DFT results

1. AlSc (Pm-3m), Ag diffusing by the vacancy mechanism, replacing aluminum, with an aluminum-site vacancy as its partner: r2SCAN (remark: this method missed its lab check; the whole cell distorts, so it may depend on the cell's size; an upper bound) Ea for diffusion at constant cv 2.73 eV
2. TiSi2 (Fddd), Cd migration by the vacancy mechanism, on Si's site, paired with a vacancy of Si, axes a < b < c: RPBE on r²SCAN geometries (remark: the same calculation in r2SCAN missed its lab check) Ea for diffusion at constant cv 0.45 eV
3. RuSi (ruthenium monosilicide) (Pm-3m), Al diffusing by the vacancy mechanism, replacing ruthenium, with a ruthenium-site vacancy as its partner: RPBE on r²SCAN geometries (remark: the same calculation in r2SCAN missed its lab check; may not be converged with the cell's size; an upper bound) Ea for diffusion at constant cv 3.25 eV
4. Mo2C (dimolybdenum carbide) (Pbcn), Li diffusing by the vacancy mechanism, substituting for Mo, with an Mo vacancy partner, cell setting a < c < b: r2SCAN (remark: this method missed its lab check) Ea for diffusion at constant cv 2.61 eV
5. Al3Ru2 (I4/mmm), Mg diffusing by the vacancy mechanism, replacing ruthenium, with a ruthenium-site vacancy as its partner: PBEsol on r²SCAN geometries (remark: the same calculation in r2SCAN missed its lab check; an upper bound) Ea for diffusion at constant cv 2.82 eV
6. PtAl2 (platinum dialuminide) (Fm-3m), Ca diffusing by the vacancy mechanism, replacing aluminum, with an aluminum-site vacancy as its partner: PBEsol on r²SCAN geometries (remark: the same calculation in r2SCAN missed its lab check) Ea for diffusion at constant cv 0.34 eV
7. IrSi (iridium monosilicide) (Pnma), Zr diffusing by the vacancy mechanism, at an Ir lattice site with a paired Ir vacancy, cell axes ordered b < a < c: PBEsol on r²SCAN geometries (remark: the same calculation in r2SCAN missed its lab check; may not be converged with the cell's size) Ea for diffusion at constant cv 2.25 eV
8. VN (P-6m2), Ga migration by the vacancy mechanism, on V's site, paired with a vacancy of V: r2SCAN (remark: this method missed its lab check; a structure wasn't relaxed in its final electronic state) Ea for diffusion at constant cv 1.92 eV
9. MoC (P-6m2), Be migration by the vacancy mechanism, on C's site, paired with a vacancy of C: RPBE on r²SCAN geometries (remark: the same calculation in r2SCAN missed its lab check) Ea for diffusion at constant cv 1.83 eV
10. RhAl (Pm-3m), Fe migration by the vacancy mechanism, on Rh's site, paired with a vacancy of Rh: PBEsol on r²SCAN geometries (remark: the same calculation in r2SCAN missed its lab check; an upper bound) Ea for diffusion at constant cv 3.99 eV
11. AlIr (Pm-3m), Nb diffusing by the vacancy mechanism, replacing aluminum, with an aluminum-site vacancy as its partner: optB86b-vdW on r²SCAN geometries (remark: the same calculation in r2SCAN missed its lab check; may not be converged with the cell's size) Ea for diffusion at constant cv 3.12 eV
12. AlOs (Pm-3m), Cu diffusing by the vacancy mechanism, replacing osmium, with an osmium-site vacancy as its partner: RPBE on r²SCAN geometries (remark: the same calculation in r2SCAN missed its lab check; an upper bound) Ea for diffusion at constant cv 2.64 eV